According to r²SCAN, orthorhombic TlCuTiS3 (#63) has a magnetic moment of 0.00 μB per atom. According to r²SCAN, a (001) slab of tetragonal CaY3O2N2 (#139) has a surface formation energy of 1.06 J/m^2. At the r2SCAN+rVV10 level, the (411) surface of Ho4Sb3 (I-43d) shows a surface formation energy of 1.23 J/m^2. At the r²SCAN level, monoclinic Ac2Si2O7 (#14) shows a density of 6.69 g/cm³, an E_hull (compound itself excluded from the hull) of -74 meV/atom and an atomization energy per atom of 6.81 eV per atom.